Calculated properties

At the GW (G₀W₀@PBE) level, In3P2As [P3m1] shows a calculated band gap of 0.67 eV.
According to PBEsol, ordered SrHf0.5Zr0.5O3 [#124] (remark: doubtful: it includes the strain energy of another functional's geometry) has a formation energy of -3.45 eV per atom.
According to rev-vdW-DF2, In2TeSe [P3m1] has a volume of 32.9 Å³ per atom.
At the PBE level, rock-salt InN [Fm-3m] (+1.5% biaxial strain in the (001) plane) (remark: doubtful) shows a density of states within about 0.2 eV of the Fermi level of 0.023 states/eV per atom.
At the PBE+D3(BJ) level, ordered Sn0.5Ge0.5O2 [#65] (+2% equibiaxial strain in (001)) shows an energy relative to the unstrained cell of 8.096 meV/atom and a mean in-plane stress, positive in tension of 5.934 GPa.
According to PBEsol, PrAu2Cd [Fm-3m] (+2.25% biaxial strain in the (001) plane) (remark: not the ground state) has a volume of 21.6 Å³ per atom.
At the LDA level, NbTiN2 [#123] shows a formation energy of -1.80 eV per atom.
According to r2SCAN, NaThCuS3 [#63] has a volume of 22.7 Å³ per atom.
At the PBE+U level, TlNiTi3O8 [Cm] shows a volume of 11.8 Å³ per atom.
According to PBE, Na2H2SbI [#6] has a calculated smallest direct gap of 1.006 eV.
At the PW91 level, a 2D slab of ZrSSe (remark: doubtful) shows an ionization potential of 5.88 eV.
At the LDA level, Fe3Ir4Ni2Si3 [#164] shows a net magnetic moment of 0.84 μB per atom.
At the LDA level, ScGeSbTe4 [#3] (remark: doubtful: it includes the strain energy of another functional's geometry) shows an energy relative to the F222 order of 8.212 meV/atom.
According to PBEsol, LaPd2Ga3 [#191] (-1.2% equibiaxial strain in (10-10)) has a density of states within about 0.2 eV of the Fermi level of 0.412 states/eV per atom, an energy relative to the unstrained cell of 3.757 meV/atom and a mean in-plane stress, positive in tension of -2.752 GPa.
According to r2SCAN, CeLaTa2Se2 [#99] has a density of states within about 0.2 eV of the Fermi level of 1.197 states/eV per atom.
According to PET-MAD-S 1.6 (machine-learned potential), Pb3HfF10 [#47] has a volume of 13.9 Å³ per atom.